VTaC (P21/m); SevenNet-0 (machine-learned potential) (remark: without LO-TO splitting); top zone-centre optical mode: 611 cm^-1
Sr3Ca5N4F4 (No. 8); DFT-HSE06; electron band mass: 0.40 m0
PtZnSi4N4 (No. 132); DFT-r2SCAN; E_form: 0.66 eV atom⁻¹
Zr2VN3 (No. 12); HISS; net magnetization: 0.40 μB/atom
Ta2MnVPt4 (No. 65); DFT-r2SCAN; net magnetization: 0.49 μB/atom
PbCdSnS3 (P3m1); B1WC; computed smallest direct gap: 0.933 eV
Ti2Ge5C7 (R3m), +1.2% biaxial strain in the (0001) plane; DFT-PBEsol; static dielectric constant ε_0: 16.5
Na2HgSiS4 (No. 121); HISS+SOC; electron band mass: 0.27 m0